compound, functional, remark, result
Hf0.7P0.3O2.15 on top of GaN, r2SCAN with hybrid band edges, a learned potential made the glass; this method failed a lab check: barrier for electrons, electron barrier 2.552 eV
Re/ZnSe (001) stack, r2SCAN with HSE06 band edges, this method failed a lab check: a barrier's change between two contacts on one III–V crystal; this method failed a lab check: a barrier's change between two nitrides or other such compounds on Si or Ge, electron barrier 1.51 eV; hole barrier 0.78 eV
Ta (100) on top of NaBr (100), r2SCAN+rVV10 with HSE06 band edges, this method failed a lab check: a barrier's change between two metals on one substrate, electron barrier 0.82 eV; hole barrier 4.51 eV
film of PtSe2 (0001) on V (111), r2SCAN+rVV10, -, work of separation 2.52 J/m²; shortest distance across 2.38 Å; contact potential 1.04 eV
"In0.4375Al0.125Ga0.4375P/Ge, strained to Ge (110)", HSE06 with spin–orbit coupling, this method failed a lab check: barrier for electrons, electron barrier from the first layer into the second -0.311 eV
HfNi2Ga/Si (110) stack, r²SCAN, -, interface energy 0.25 J/m²
"F-43m BP(100) on F-43m GaN(100), fit 2", r2SCAN+rVV10 with dielectric-dependent hybrid r2SCAN band edges, -, valence offset (film less substrate) 2.30 eV
"Cd0.375Hg0.625Te/Mg0.875Cd0.125Te, strained to CdTe (001)", HSE06 with spin–orbit coupling, -, electron barrier from the first layer into the second 1.570 eV; hole barrier from the first layer into the second 0.860 eV; calculated first layer's gap 0.210 eV; calculated second layer's gap 2.640 eV